| Compound | Space group | Case | Method | Remark | Result |
|---|---|---|---|---|---|
| La3IrNi2Zn3 | P-62m | (10-10) surface, 18.5 Å film | DFT-PBEsol | - | surface energy per unit area 1.21 J/m² |
| (1 0 0) orthorhombic Pd3Se surface | Cmcm, No. 63 | 11.5 Å slab | HISS | doubtful: it includes the strain energy of another functional's geometry | surface energy per unit area 1.23 J/m² |
| Co2NiAl3 | P4/mmm | (101) surface, 10.7 Å film | DFT-PBEsol | - | surface energy per unit area 2.78 J/m² |
| (1 0 0) orthorhombic CsLi2Sb surface | Pmmn, No. 59 | 14.3 Å slab | r2SCAN+SOC | - | VBM depth below vacuum 3.43 eV |
| orthorhombic Mg2RhNiSb2 | Ibam, No. 72 | - | DFT-PBEsol | - | lowest ω_opt(Γ) (< 0 if imaginary) 63.65 cm-1 |
| ordered Hf0.8Ti0.2C | - | (100) surface slab, ≈7-Å-thick layer, film plane {310} in the underlying cubic frame, outermost C exchanged for Si | SOGGA | - | electronic density of states near the Fermi level (within about 0.2 eV) 0.366 states/eV per atom |
| tetragonal ordered Ba0.25Sr0.25Ca0.5Te2 | P422, No. 89 | - | AM05 | doubtful: it includes the strain energy of another functional's geometry | BaCaTe4–SrCaTe4 mixing energy (P4/nbm endmembers as reference) 1.765 meV/atom |
| cubic Ti4As3 | I-43d, No. 220 | neutral arsenic antisite on the titanium site, As-rich environment, 28 atoms per supercell | DFT-PBEsol | - | defect formation enthalpy ΔHf 0.80 eV |